Simulation summary

Formula, Case, Functional, Remark, "Change in the vacuum level from the unmodified surface, with potentials aligned deep in the slab [eV]"
initially pristine α-quartz SiO2(0001) siloxane surface in which 0.7 oxygen atoms per nm² have each been exchanged for 2 Cl, "periodic surface cell, 1.44 nm² in area", rev-vdW-DF2//r2SCAN+rVV10, -, 0.00
Si(111) with top-site H termination (one H per top Si atom) and 5.2 Cl per nm² substituted for H, "periodic surface cell, 1.15 nm² in area", RPBE//r2SCAN+rVV10, r2SCAN+rVV10 missed its lab check on level shifts, 0.85
OH-terminated β-Ga2O3(010) (5.8 terminal and 5.8 bridging groups per nm²) after exchange of 8.7 OH groups per nm² for fluorine, "periodic surface cell, 1.37 nm² in area", r2SCAN+rVV10, "a rebuilt layer, which a real surface needn't reach", 1.70
restructured surface of fluorine-containing amorphous Al2O3 following uptake of 0.9 HF per nm², "periodic surface cell, 1.11 nm² in area", r2SCAN+rVV10, "a rebuilt layer, which a real surface needn't reach; one patch of a glass that a learned potential made", 0.04
"initially bare β-Si3N4(10-10), after replacing 2.3 N per nm² by 3 F each", 1.32 nm² cell, r2SCAN+rVV10, "a rebuilt layer, which a real surface needn't reach", 0.88
"initially bare amorphous HfO2, after adsorbing 0.8 HBr per nm²", 1.20 nm² cell, HSE06//r2SCAN+rVV10, one patch of a glass that a learned potential made, 0.14
"4H-SiC(0001), with one OH on each top Si atom, after replacing 3.1 OH per nm² by Cl", 0.98 nm² cell, RPBE//r2SCAN+rVV10, on the hexagonally stacked one of this polytype's two terraces; r2SCAN+rVV10 missed its lab check on level shifts; the starting surface has a lower form, 0.38
"initially bare amorphous InGaZnO4, after replacing 1.7 O per nm² by 2 F each", 1.16 nm² cell, HSE06//r2SCAN+rVV10, one patch of a glass that a learned potential made, 0.15
initially clean bixbyite In2O3(111) with 0.6 O atoms per nm² each replaced by 2 Br, "periodic surface cell, 1.78 nm² in area", rev-vdW-DF2//r2SCAN+rVV10, -, 0.19
initially clean AlN(10-10) after adsorption of 4.3 F atoms per nm², "periodic surface cell, 0.93 nm² in area", rev-vdW-DF2//r2SCAN+rVV10, "a rebuilt layer, which a real surface needn't reach", 1.66
"fluorinated wurtzite ZnO(0001), with 5.6 bridging F per nm², after adsorbing 3.7 HF per nm²", 1.08 nm² cell, rev-vdW-DF2//r2SCAN+rVV10, "a rebuilt layer, which a real surface needn't reach; the polar slab has an unscreened field", -0.99
otherwise bare anatase TiO2(101) slab carrying 2.6 adsorbed HF per nm², "periodic surface cell, 1.16 nm² in area", HSE06//r2SCAN+rVV10, -, 0.13